Simulation summary

the Bethe-Salpeter equation (on r2SCAN's bands) gives Na2Li2TiS4 (space group I-42m) a total oscillator strength of the lowest bright exciton of 0.63 per nm³, a singlet–triplet energy gap ΔE$_{ST}$ of 230.3 meV, a polarization-maximized oscillator strength of the lowest bright excitonic transition of 0.9 per nm³, a BSE binding energy of the lowest singlet exciton of 1.778 eV, a first bright exciton energy above S$_{1}$ of 205 meV and an offset above S$_{1}$ of the lowest singlet exciton that is not optically dark of 205 meV. the Bethe-Salpeter equation (on r2SCAN's bands) predicts that Al(NH$_{3}$)$_{2}$I$_{3}$ (space group C2/m) has a total oscillator strength of the lowest bright exciton of 0.56 per nm³, a singlet–triplet energy gap ΔE$_{ST}$ of 302.7 meV, a polarization-maximized oscillator strength of the lowest bright excitonic transition of 1.7 per nm³, a BSE binding energy of the lowest singlet exciton of 0.813 eV and a first bright exciton energy above S$_{1}$ of 0.000 meV.